DFT results

According to DFT (r2SCAN), Sr<sub>2</sub>InRuO<sub>6</sub> in P2<sub>1</sub>/c has a magnetization M of 0.00 μB/atom.

According to DFT (r2SCAN), BiCu<sub>2</sub>F<sub>6</sub> in C2/m has a magnetization M of 0.11 μB/atom.

At the r²SCAN+U level, Ni2As2O7 in P1 shows a magnetization M of 0.00 μB/atom.

According to r²SCAN+rVV10, K<sub>2</sub>MnS<sub>2</sub> in Ibam has a magnetization M of 0.00 μB/atom.

According to DFT (r2SCAN), Na2NbF6 in P42/mnm has a magnetization M of 0.11 μB/atom.

According to r²SCAN+U, MnGaRhO<sub>6</sub> in P4<sub>2</sub>nm has a magnetization M of 0.11 μB/atom.

According to r²SCAN+rVV10, SrCeAuTeSe<sub>2</sub> in C2/m has a magnetization M of 0.00 μB/atom.

According to r²SCAN+U, MnGeO<sub>4</sub> in Cmmm has a magnetization M of 0.00 μB/atom.